Computed values

r²SCAN predicts that Sr3Ti2ZrO9 (space group P4/mmm, tetragonal) (remark: doubtful: it includes the strain energy of another functional's geometry) has a heat of formation of -3.51 eV atom⁻¹.

DFT-LDA gives TiReS2Se2 (space group P-6m2) a heat of formation of -0.74 eV atom⁻¹.

WC predicts that YGaAl2N4 (space group C2/m) (remark: doubtful: it includes the strain energy of another functional's geometry) has a heat of formation of -1.04 eV atom⁻¹.

LAK predicts that ZrCrN2 (space group P-3m1, trigonal) (remark: not the ground state; doubtful: it includes the strain energy of another functional's geometry) has a heat of formation of -1.00 eV atom⁻¹.

r²SCAN predicts that TaZrC2 (space group P4/nmm, tetragonal) (remark: doubtful: it includes the strain energy of another functional's geometry) has a heat of formation of -0.90 eV atom⁻¹.

r²SCAN+D3(BJ) predicts that InGa3SeS3 (space group P3m1) (remark: doubtful: it includes the strain energy of another functional's geometry) has a heat of formation of -0.74 eV atom⁻¹.

GGA-PBE predicts that Re4Ni8Ga3Ge (space group R-3m) has a heat of formation of 0.15 eV atom⁻¹.

GGA-PBEsol gives Mg2Cu3O5 (space group R3m, rhombohedral) a heat of formation of -1.34 eV atom⁻¹.

MACE-MPA-0 (machine-learned potential) predicts that MnAuSb (space group P4/nmm) (remark: not the ground state) has a heat of formation of 0.18 eV atom⁻¹.

PBE+U predicts that Sr3CoGe5O14 (space group P321, trigonal) has a heat of formation of -2.46 eV atom⁻¹.

PET-OMat-S (machine-learned potential) gives Y2SSe2 (space group P-6m2, hexagonal) a heat of formation of -1.73 eV atom⁻¹.

vdW-DF-C09 predicts that BaPbSn2O6 (space group P4/mmm, tetragonal) (remark: doubtful: it includes the strain energy of another functional's geometry) has a heat of formation of -1.96 eV atom⁻¹.

GGA-PBEsol predicts that YNbO4 (space group P-4m2) (remark: doubtful: it includes the strain energy of another functional's geometry) has a heat of formation of -3.07 eV atom⁻¹.

r²SCAN gives PbCP2H5I3 (space group Amm2, orthorhombic) a heat of formation of -0.07 eV atom⁻¹.

optB88-vdW gives RuBiO3 (space group R-3, rhombohedral) (remark: doubtful: it includes the strain energy of another functional's geometry) a heat of formation of -1.14 eV atom⁻¹.

MACE-MPA-0 (machine-learned potential) predicts that CoFe (space group Fd-3m, cubic) has a heat of formation of 0.05 eV atom⁻¹.

r²SCAN+D3(BJ) predicts that BiSe (space group Fm-3m, cubic) (remark: doubtful: it includes the strain energy of another functional's geometry) has a heat of formation of -0.16 eV atom⁻¹. When BiSe (P-3m1) is measured, the formation enthalpy is -48.1 kJ/mol (298.15 K, direct synthesis calorimetry).

rev-vdW-DF2 gives ZrWO5 (space group Pmc21) a heat of formation of -2.59 eV atom⁻¹.

GGA-PBE gives GaSbSeTe2 (space group Imm2, orthorhombic) a heat of formation of -0.11 eV atom⁻¹.

GGA-PBE gives BaAg2O2 (space group P-3m1, trigonal) a heat of formation of -0.94 eV atom⁻¹.

rev-vdW-DF2 gives MoVSe4 (space group P-6m2, hexagonal) a heat of formation of -0.70 eV atom⁻¹.

DFT-LDA gives SrSnS2 (space group P2_1/c, monoclinic) (remark: doubtful: it includes the strain energy of another functional's geometry) a heat of formation of -1.42 eV atom⁻¹.

LAK gives TaSi5C3Ge3 (space group Cm, monoclinic) (remark: doubtful: it includes the strain energy of another functional's geometry) a heat of formation of 0.29 eV atom⁻¹.

GGA-PBEsol gives ordered In0.75Al0.25Bi (space group P3m1, trigonal) a heat of formation of 0.09 eV atom⁻¹.

GGA-PBE gives SrInBi (space group P6_3/mmc, hexagonal) a heat of formation of -0.47 eV atom⁻¹.

PET-MAD-S 1.6 (machine-learned potential) gives AuInSn2 (space group P-3m1, trigonal) a heat of formation of -0.05 eV atom⁻¹.

AM05 gives Zn3SeTe2 (space group P3m1, trigonal) (remark: doubtful: it includes the strain energy of another functional's geometry) a heat of formation of -0.46 eV atom⁻¹.

r²SCAN predicts that ordered In0.5Ga0.25Al0.25Sb (space group Cm, monoclinic) has a heat of formation of -0.24 eV atom⁻¹.

DFT-LDA gives Ba2BiNbO6 (space group Fm-3m, cubic) a heat of formation of -2.83 eV atom⁻¹.

TPSS gives Ag3Cu3Sn2 (space group Pmm2) (remark: doubtful: it includes the strain energy of another functional's geometry) a heat of formation of 0.05 eV atom⁻¹.

PET-MAD-S 1.6 (machine-learned potential) gives ordered Sb0.5P2.5Ga1.5Al0.5 (space group R3m, rhombohedral) a heat of formation of -0.33 eV atom⁻¹.

PET-OMat-S (machine-learned potential) gives SmLaRh2Cu2 (space group Imm2, orthorhombic) a heat of formation of -0.49 eV atom⁻¹.